DFT results

* Mg3Sb2 (P2/m), (101) surface: r2SCAN surface energy γ 0.5 J/m^2
* AgGaSiS$_{4}$(100) surface (I$\bar{4}$): r2SCAN surface energy γ 0.5 J/m^2
* Ba$_{2}$HfTaO$_{6}$(210) surface (Fm$\bar{3}$m): r²SCAN+rVV10 surface energy γ 1.5 J/m^2
* PbSn$_{2}$GeTe$_{4}$(11$\bar{6}$) surface (Cm): r²SCAN+rVV10 (remark: perhaps lowered by a distortion) surface energy γ 0.4 J/m^2
* YTaIr2Sb2 (I-42d), (111) surface: r2SCAN (remark: may be polar) surface energy γ 1.8 J/m^2
* silver dichloride (AgCl$_{2}$) (I4$_{1}$/amd), (110) face: r²SCAN+rVV10 (remark: perhaps lowered by a distortion) surface energy γ 0.3 J/m^2
* tetragonal germanium phosphide(301) surface (I4mm): r2SCAN surface energy γ 0.3 J/m^2
* ordered Ga$_{0.25}$Al$_{0.75}$As(114) surface (P$\bar{4}$m2): r2SCAN surface energy γ 0.8 J/m^2
* AlGe$_{2}$Si$_{2}$As(011) surface (Imm2): r2SCAN (remark: may be polar) surface energy γ 1.3 J/m^2
* Na2BiSbSe4 (Cm), (101) surface: r2SCAN surface energy γ 0.3 J/m^2
* Zn$_{4}$BeS$_{5}$(101) surface (I$\bar{4}$m2): r2SCAN surface energy γ 0.7 J/m^2
* TiNi$_{3}$(0001) surface (P6$_{3}$/mmc), without spin polarization: r2SCAN surface energy γ 2.4 J/m^2
* (101) Ga2La2PbSrO8 surface (P21): r2SCAN surface energy γ 0.9 J/m^2
* LiSc$_{3}$C(100) surface (Pm$\bar{3}$m): r2SCAN surface energy γ 1.0 J/m^2
* La3Cu3Bi4 (I-43d), (110) surface: r2SCAN surface energy γ 1.0 J/m^2
* MnFe$_{3}$Ga(11$\bar{1}$) surface (P2$_{1}$/m): r2SCAN surface energy γ 2.0 J/m^2
* W$_{5}$Mo(021) surface (Cmmm): r²SCAN+rVV10 surface energy γ 4.1 J/m^2
* Ca$_{2}$(O$_{2}$)F$_{2}$(201) surface (C2/m): r²SCAN+rVV10 surface energy γ 0.8 J/m^2
* Fe$_{8}$Co$_{3}$Ni(201) surface (P4/mmm): r2SCAN surface energy γ 2.8 J/m^2
* WRe$_{2}$N(0001) surface (P$\bar{6}$m2): PBEsol surface energy γ 1.8 J/m^2
* Li$_{7}$MgCu$_{4}$Ge$_{3}$Si(221) surface (P$\bar{4}$2m): r²SCAN+rVV10 surface energy γ 1.2 J/m^2
* phosphorus trifluoride (PF$_{3}$) (P6$_{3}$mc), (10$\bar{1}$1) face: r²SCAN+rVV10 surface energy γ 0.1 J/m^2
* LiCa$_{7}$Y$_{2}$BiS$_{4}$F$_{16}$(001) surface (I4mm): r²SCAN+rVV10 surface energy γ 0.3 J/m^2
* Lu$_{3}$GaN(100) surface (Pm$\bar{3}$m): r2SCAN surface energy γ 1.2 J/m^2